Crystal, Symmetry, Theory, Result
K2AuNbSe4, Fddd, r2SCAN+rVV10, enthalpy of formation -1.01 eV/atom
Fe₄P₂Zr, P4₂/mnm, r²SCAN, number of 4d electrons per zirconium atom in filled states 3.3; mean energy of the filled zirconium 4d states measured from the Fermi level -3.00 eV; number of 3d electrons per iron atom in filled states 6.8; mean energy of the filled iron 3d states measured from the Fermi level -2.73 eV; number of 3p electrons per phosphorus atom in filled states 3.9; mean energy of the filled phosphorus 3p states measured from the Fermi level -5.27 eV